According to HSE06, Fr2NaCu2Cl6 in #12 has a computed smallest direct band-gap energy Eg,dir of 0.42 eV.
According to r2SCAN+U, Cs2UI4Br2 in #2 has a computed smallest direct band-gap energy Eg,dir of 1.51 eV and a computed Eg (with SOC) of 1.32 eV.